CI3F (Pnma), at 4.5 GPa by LDA → computed smallest valence-to-conduction band gap at the same k-point 1.647 eV
Mg₂Ge₂Se₃Te₃ (Cm), -1% equibiaxial strain in (001) by r2SCAN+rVV10 → average volume per atom 26.7 Å^3/atom
Co₂RuHf₃ (P3̄m1) by PBEsol → density 13.26 g/cc, mean nearest-neighbor separation 2.710 Å, lattice constant a 4.467 Å, lattice constant c 10.94 Å, mean Ru-site bond distance (CN = 8) 2.745 Å
GeS₂ (germanium(IV) sulfide) (P4₂/nmc), P = 2 GPa by HSE06+D3 → electron band mass 0.24 m_e
VSi₄C₅ (R3m) by MACE-MPA-0 (machine-learned potential) → second-order elastic constant C44 85.24 GPa, Voigt-Reuss-Hill Poisson ratio ν_VRH 0.265, speed of sound (longitudinal, polycrystalline) 9.896 km/s, shear sound speed (polycrystalline) 5.594 km/s, θD from the mean sound velocity 838.1 K
InPd₃ (Pm3̄m) by PET-OMAD-S (machine-learned potential) → average volume per atom 15.6 Å^3/atom
Co₃ZrTi₂ (P4/mmm) by HSE06 → computed electronic band gap 0.00 eV
Ti₂SiGeO₈ (Pmma), constrained to the Sn₂SiGeO₈ lattice by HSE06 → computed electronic band gap 2.64 eV
ZnTl₂F₄ (I4/mmm), +1% equibiaxial strain in (001) by HSE06 → strong-absorption edge at α = 10 × 10⁴ cm⁻¹ 5.132 eV, optical reflectance for 589 nm light 7.667 %, refractive index at 589 nm 1.766, k (589 nm) 0.000, refractive index at 193 nm 1.905, k (193 nm) 1.061
W₂S₃Se (Cm) by GW (G₀W₀@PBEsol) → computed smallest valence-to-conduction band gap at the same k-point 2.023 eV
VO2 (Pnnm), on the lattice of MnO2 by r²SCAN (remark: doubtful) → magnetic moment per atom 0.33 μ_B/atom
GaTa₂C (P6₃/mmc), P = 15 GPa by r2SCAN+SOC → average volume per atom 13.3 Å^3/atom
TaCr2MnO8 (Cm) by r²SCAN → mean Ta-site bond distance (CN = 6) 1.979 Å
Ga₄SiC₄ (P6₃mc), +1.5% equibiaxial strain in (0001) by r²SCAN → average volume per atom 12.2 Å^3/atom
Li₂SrBaP₂ (P3̄m1) by MS-PBEl → electron band mass 0.52 m_e
FeCo₄ (R3̄m) by EAM (force field) → lowest zone-centre optic mode frequency (negative when imaginary) 69.32 1/cm